We ran r²SCAN ΔSCF on r²SCAN+rVV10 geometries on a C atom (in C7H6O; bonded to H and 2 C; one of 5 alike) of reacted benzaldehyde (inserted into a surface Si-O bond) on dried amorphous SiO2, with strained, exposed Si and 1.4 free OH per nm² (coverage 0.69 per nm²) (remark: not checked against measurements; one small patch, and a learned potential made the glass; the surface is metastable, as it has a lower form; other products may be lower) and found that its core-level C 1s binding-energy shift (relative to C bonded to H and 2 C in gaseous benzaldehyde, a mean over 5 such atoms) is -0.98 eV, its initial-state part of the C 1s shift (relative to C bonded to H and 2 C in gaseous benzaldehyde, a mean over 5 such atoms) is -0.39 eV and its final-state (screening) part of the C 1s shift (relative to C bonded to H and 2 C in gaseous benzaldehyde, a mean over 5 such atoms) is -0.59 eV.
We ran HSE06 ΔSCF on r²SCAN+rVV10 geometries on a C atom (in C12H33HfN4; bonded to 3 H and N; C-N 1.46 Å; one of 3 alike) of reacted Hf(NEtMe)4 (turned into C12H33HfN4 (with H from the slab, on Hf and O)) on hydroxylated m-HfO2(-111) with 2.3 terminal OH, 2.3 bridging OH and 2.3 H2O per nm² (θ = 0.76 nm⁻²) (remark: not checked against measurements; other products may be lower) and found that its core-level C 1s binding-energy shift (relative to C bonded to 3 H and N in gaseous Hf(NEtMe)4, a mean over 4 such atoms) is -0.61 eV.